Within r²SCAN+rVV10, Sr6RhN (C2/m) is found to have a minimum Sr–N interatomic distance of 2.64 Å and a minimum Sr–Rh interatomic distance of 2.89 Å.
Within r²SCAN, the Sr2Bi2O5(100) surface (Pnma) (terminated by O over Bi, from the bulk band edges) is found to have an ionization potential of 5.2 eV.
F(S) in Hg3CdS4 (I-42m) (in the growth that favours it most) was studied in r²SCAN+rVV10 with HSE06 band edges, where its defect formation energy E^f for a mid-gap Fermi level equals 0.47 eV.
O(P) in ZnIn2SnP4 (I-42m) was studied in r²SCAN with HSE06 band edges, where its transition level ε(-1/+1) measured from the VBM equals 0.99 eV and its transition level ε(-1/+1) measured down from the CBM equals 0.47 eV.
the Sr9In3O2(10-11) surface (P-3m1) (terminated by Sr over SrIn3) was studied in r²SCAN, where its workfunction equals 2.7 eV.
Within r²SCAN+rVV10, the K6CoSe4(11-20) surface (P63mc) (terminated by K over KSe, from the bulk band edges) is found to have an ionization potential of 2.6 eV.
Within r²SCAN, the LaSeF(0001) surface (P63/mmc) (terminated by half a layer of LaF over Se, from the bulk band edges) is found to have an ionization potential of 4.3 eV.
Within r²SCAN, the YAg2CuF8(011) surface (P-1) (terminated by half a layer of Cu over F) is found to have a local magnetic moment of the topmost Cu atoms of 0.77 μB.
Within r²SCAN+rVV10 with HSE06 band edges, Sn on In's site in In2Te3 (I41md) is found to have a transition level ε(0/+1) measured from the VBM of 0.86 eV, a transition level ε(0/+1) measured down from the CBM of 1.06 eV, a transition level ε(-1/0) measured from the VBM of 1.05 eV and a transition level ε(-1/0) measured down from the CBM of 0.86 eV.
C(O) in orthorhombic BaSi2O5 (site 4c at 0.34 0.25 0.04) was studied in r²SCAN with HSE06 band edges (remark: further charges may be stable), where its transition level ε(0/+2) measured from the VBM equals 0.84 eV, its transition level ε(0/+2) measured down from the CBM equals 5.76 eV, its transition level ε(-1/0) measured from the VBM equals 3.63 eV, its transition level ε(-1/0) measured down from the CBM equals 2.97 eV, its transition level ε(-2/-1) measured from the VBM equals 5.08 eV and its transition level ε(-2/-1) measured down from the CBM equals 1.53 eV.
Cr(Mg) in Mg3HgS4 (P-43m) was studied in r²SCAN with HSE06 band edges (remark: further charges may be stable), where its number of unpaired electrons per defect of charge +2 equals 2, its number of unpaired electrons per defect of charge +1 equals 3 and its number of unpaired electrons per defect of charge 0 equals 4.
Within r²SCAN with HSE06 band edges, V(S) in spinel ZnAl2S4 (in the growth that favours it most) (remark: further charges may be stable) is found to have a formation energy in the +2 charge state with the Fermi level at the valence band maximum of -2.43 eV, a formation energy in the +1 charge state with the Fermi level at the valence band maximum of -0.09 eV and a formation energy in the 0 charge state with the Fermi level at the valence band maximum of 1.88 eV.
Within r²SCAN with HSE06 band edges, Zr(Sc) in MgSc2Se4 spinel is found to have an emission FWHM at 300 K for hole capture in charge state 0 of 0.27 eV.
the Sr2PdZn(0001) surface (R3m) (terminated by Sr over PdZn) was studied in r²SCAN+rVV10, where its average surface energy equals 0.36 J m⁻², its cleavage energy per unit area equals 44.6 meV Å⁻² and its isotropic part of the mean tensile surface stress equals -0.3 N/m.
P(Si) in orthorhombic BaSi2 (site 4c at 0.2 0.25 0.47, in the growth that favours it most) was studied in r²SCAN with HSE06 band edges (remark: further charges may be stable), where its defect formation energy E^f for a mid-gap Fermi level equals 0.60 eV.
Within r²SCAN, a dilute Y impurity in epsilon-Cu3Sn (Pmmn) (remark: it replaces Sn; with a chemical potential of 0.0 eV for the replaced atom) is found to have a solution energy relative to the elemental solute of -0.38 eV.
the InGaAs2(001) surface (I-42d) (terminated by half a layer of As over InGa) was studied in r²SCAN+rVV10, where its surface energy σ equals 1.0 J m⁻².
Within r²SCAN, a random solid solution of GdxY1−xVO4 (x = 0.75) (I41/amd) is found to have a formation energy per atom of -3.3 eV atom⁻¹.
Migration of the Ga(In)–V(In) pair in InP (q = -3) was studied in RPA+ on HSE06's orbitals (remark: this method missed its lab check), where its barrier to long-range migration in 3D equals 2.25 eV.
the L12 FeNi3(110) surface (terminated by half a layer of Ni over FeNi) was studied in r²SCAN, where its isotropic surface stress f (tensile positive) equals 1.7 N/m.
Within r²SCAN with HSE06 band edges, H(i) in NaRhZrO4 (Imma) is found to have a ZPL position for hole capture by a center of charge 0 of 1.94 eV, a lattice relaxation energy for hole capture by the 0 charge state of 1.32 eV, a mean phonon energy Eph for capture of a hole by the 0 charge state of 33 meV, a lower limit of the Huang-Rhys parameter for hole capture at q = 0 of 39.8 and a classical barrier ΔEb for non-radiative hole capture in the 0 charge state of 0.07 eV.
Within r²SCAN, neutral V(Hf) in Hf3AlN (Cmcm) (site 8f at 0 0.37 0.04, Hf-rich) is found to have a formation energy without structural relaxation of 3.96 eV.
V(O) in BaTi4O9 (Pmmn) (site 4e at 0.25 0.6 0.94) was studied in r²SCAN with HSE06 band edges (remark: further charges may be stable), where its number of unpaired electrons per defect of charge +2 equals 0.00 and its number of unpaired electrons per defect of charge +1 equals 1.
Within r²SCAN+rVV10 with HSE06 band edges, Y on Th's site in BaThBr6 (Pmma) (in the growth that favours it most) (remark: further charges may be stable) is found to have a formation energy in the 0 charge state with the Fermi level at the valence band maximum of 1.60 eV and a formation energy in the -1 charge state with the Fermi level at the valence band maximum of 2.58 eV.
Within r²SCAN+rVV10, the (001) surface of BaAu2SiSe4 (I222) (ending in Au over 2 Se, from the bulk band edges) is found to have an EA of 4.0 eV.
Within r²SCAN, the c-Na3PSe4(100) surface (terminated by 2 Se over Na3P) is found to have an isotropic surface stress f (tensile positive) of 0.7 N/m.
V(Be) in Na2BeSiO4 (P21/c) was studied in r²SCAN with HSE06 band edges, where its luminescence band width at 300 K for capture of an electron by the defect with charge -1 equals 0.82 eV.
The (001) surface of Y2NiRu (P4/mmm) (ending in Ni over Y and, on the other side, ending in Y over Ru) was studied in r²SCAN, where its average surface energy equals 1.58 J m⁻² and its isotropic part of the mean tensile surface stress equals -0.5 N/m.
Within r²SCAN, the CaGaSn(10-14) surface (P63/mmc) (terminated by Ga over Sn) is found to have an outward shift δz of outer Ga atoms with respect to mid-slab of -0.68 Å.
Within r²SCAN, the (110) surface of Li2EuGeS4 (I-42m) (ending in half a plane of Li over S) is found to have an isotropic surface stress f (tensile positive) of 0.3 N/m.
Al(Sn) in MgGa2SnAs4 (I-42m) was studied in r²SCAN+rVV10 with HSE06 band edges, where its transition level ε(-1/0) measured from the VBM equals 0.03 eV and its transition level ε(-1/0) measured down from the CBM equals 1.14 eV.
Y(W) in YWN3 (C2/c) was studied in r²SCAN with HSE06 band edges, where its ZPL position for hole capture by a center of charge +1 equals 1.74 eV, its lattice relaxation energy for hole capture by the +1 charge state equals 0.67 eV, its mean phonon energy Eph for capture of a hole by the +1 charge state equals 113 meV, its classical barrier ΔEb for non-radiative hole capture in the +1 charge state equals 0.42 eV, its peak emission energy Eem for hole capture at charge +1 (if radiative) equals 1.07 eV and its emission FWHM at 300 K for hole capture in charge state +1 equals 0.66 eV.